| Crystal | Space group | Case | Method | DOS within ~0.2 eV of E_F [states/eV per atom] | Hill-averaged shear modulus G_H [GPa] | VRH Young's modulus [GPa] | C11 [GPa] | C12 [GPa] | C44 [GPa] |
|---|---|---|---|---|---|---|---|---|---|
| cubic Ta6PtAl | Pm-3 | on the lattice of V6PtAl | GGA-PBEsol | 1.066 | 172.6 | 466.0 | 892.4 | 330.8 | 123.2 |